Calculated properties

| compound | symmetry | case | functional | remark | result |
|---|---|---|---|---|---|
| SnGeSi | P3m1 | (11-20)-oriented surface, H-terminated 8.3 Å slab | vdW-DF-cx | - | electron affinity 3.4 eV |
| potassium nickel selenide (KNi2Se2) | I4/mmm | (101)-oriented surface, 7.4 Å thick | r2SCAN | - | mean density of states in a window of roughly ±0.2 eV centred on E_F 0.943 states/eV per atom |
| ordered Cd0.5Zn0.5O | - | thin (11-20)-oriented layer, about 8 Å thick, orientation given in the ordered crystal's axes, with magnesium in place of the outermost cadmium | HSE06@PBE | - | calculated band gap E_g 2.7 eV |
| TiGeO4 | Cmmm | - | PBE+U | - | conduction-band effective mass 0.53 m₀ |
| Pd-Cu compound Pd2Cu3 | R-3m | (10-11)-oriented surface, 4.7 Å thick | EAM (force field) | - | surface energy σ 1.7 J/m² |
| In2NAs | P3m1 | (11-20) surface, 7.7 Å film | PBE+D4 | doubtful: it includes the strain energy of another functional's geometry | surface energy σ 0.4 J/m² |
| ordered In0.8Ga0.2As | Cm | As_In^× center (site 2 of 2), 30 atoms/cell | WC | - | cell spin magnetic moment 0.003 μB; largest atomic spin magnetic moment 0.001 μB |
| gold indium telluride (AuInTe2) | P3m1 | (11-20)-oriented surface, 9.1 Å thick | LDA | - | electron affinity 4.3 eV |
| cadmium zinc telluride (Cd2ZnTe3) | Imm2 | (100)-oriented surface, 4.5 Å thick | r2SCAN+D3(BJ) | doubtful: it includes the strain energy of another functional's geometry | surface energy σ 0.3 J/m² |
| cadmium vanadium oxide (Cd2V2O7) | C2/m | P_O center (site 1 of 3), substituted fraction x = 1/21 | r2SCAN+rVV10 | doubtful: it includes the strain energy of another functional's geometry | ΔE_sub 6.2 eV |
| Sn2GeTe6 | - | free-standing 2D crystal | MACE-MPA-0 (machine-learned potential) | - | ΔE_f -0.1 eV/atom |
| zirconium cobalt silicide (Zr4Co7Si6) | Im-3m | Pt_Co center (6-fold site), substituted fraction x = 1/14 | PET-OMat-S (machine-learned potential) | - | ΔE_sub -1.1 eV |